Task: estimate the r2SCAN result for Ta3N2 (space group P63/mmc).
Answer: enthalpy of formation -0.98 eV/atom

Task: estimate the r²SCAN+U result for BaInNiO4 (space group P3).
Answer: enthalpy of formation -1.88 eV/atom

Q: What does r²SCAN+rVV10 give for Te2Y (space group P4/nmm) (without spin polarization)?
A: The enthalpy of formation is -1.38 eV/atom.

Q: What does r2SCAN give for N5SiW3 (space group P-62m)?
A: The enthalpy of formation is -0.49 eV/atom.

Q: What does r2SCAN give for HfO6Ti2 (space group C2/m)?
A: The enthalpy of formation is -3.42 eV/atom.

Q: What does r2SCAN give for FeMn2V3 (space group Cmmm)?
A: The enthalpy of formation is -0.18 eV/atom.

Q: What does r2SCAN give for LaMnPd6 (space group Fm-3m)?
A: The enthalpy of formation is -0.56 eV/atom.

Task: estimate the r2SCAN result for Mn4NTi4 (space group R-3m).
Answer: enthalpy of formation -0.54 eV/atom

Q: What does r2SCAN give for ScSe3Y (space group Pnma)?
A: The enthalpy of formation is -2.06 eV/atom.

Q: What does r2SCAN give for Pb2RuO4 (space group P42/mbc)?
A: The enthalpy of formation is -1.21 eV/atom.

Q: What does r2SCAN give for Al5Sr2 (space group Cmcm) (without spin polarization)?
A: The enthalpy of formation is -0.26 eV/atom.

Q: What does r²SCAN+U give for MnO5Sr2Y (space group P4/nmm)?
A: The enthalpy of formation is -3.04 eV/atom.

Task: estimate the r2SCAN result for MgS (space group P63/m).
Answer: enthalpy of formation -1.44 eV/atom
In the lab, MgS (Fm-3m) shows a formation enthalpy of -346 kJ/mol (298.15 K).

Task: estimate the r²SCAN+rVV10 result for Hf3P2S3 (space group C2/m).
Answer: enthalpy of formation -1.54 eV/atom

Q: What does r²SCAN+rVV10 give for BiMnRhSe4 (space group C2/m)?
A: The enthalpy of formation is -0.56 eV/atom.

Q: What does r²SCAN+rVV10 give for AlLaS5Si (space group Pna21)?
A: The enthalpy of formation is -1.48 eV/atom.

Task: estimate the r²SCAN+U result for BaFe8In4O24V2 (space group P-3m1).
Answer: enthalpy of formation -1.96 eV/atom

Q: What does r²SCAN+rVV10 give for F4GaH (space group P21/m)?
A: The enthalpy of formation is -2.47 eV/atom.

Task: estimate the r2SCAN result for AgPt3Ti2 (space group C2/m).
Answer: enthalpy of formation -0.80 eV/atom

Task: estimate the r2SCAN result for Ag2GeIn (space group P21/m).
Answer: enthalpy of formation -0.01 eV/atom

Q: What does r²SCAN+rVV10 give for Se2SnZn (space group Pnma)?
A: The enthalpy of formation is -0.60 eV/atom.

Task: estimate the r²SCAN+U result for Mo19O49 (space group P1).
Answer: enthalpy of formation -1.92 eV/atom

Task: estimate the r2SCAN result for AcCo2Si2 (space group I4/mmm).
Answer: enthalpy of formation -0.56 eV/atom

Task: estimate the r2SCAN result for Ti2Ta4VCr11 (space group P3m1).
Answer: enthalpy of formation 0.02 eV/atom

Q: What does r2SCAN give for AlGe2Mn2 (space group C2/m) (without spin polarization)?
A: The enthalpy of formation is 0.29 eV/atom.

Task: estimate the r²SCAN+U result for CaFe8In4O24V2 (space group C2/m).
Answer: enthalpy of formation -1.96 eV/atom

Q: What does r2SCAN give for PtTi4N3 (space group P63/mmc)?
A: The enthalpy of formation is -1.68 eV/atom.

Q: What does r²SCAN+rVV10 give for Cl2Cr (space group P21/c)?
A: The enthalpy of formation is -1.41 eV/atom.
Experiment gives Cl2Cr (orthorhombic, Pnnm) a formation enthalpy of -395.4 kJ/mol, or -1.366 eV/atom (298 K).

Task: estimate the r2SCAN result for Al2BN3 (space group Cmc21).
Answer: enthalpy of formation -1.36 eV/atom

Q: What does PBEsol give for BIrV2 (space group Cmcm)?
A: The enthalpy of formation is -0.51 eV/atom.

Q: What does r2SCAN give for LaO5ScSr2 (space group P1)?
A: The enthalpy of formation is -3.40 eV/atom.

Q: What does r²SCAN+U+rVV10 give for Cu2O3Pd (space group Cccm)?
A: The enthalpy of formation is -0.78 eV/atom.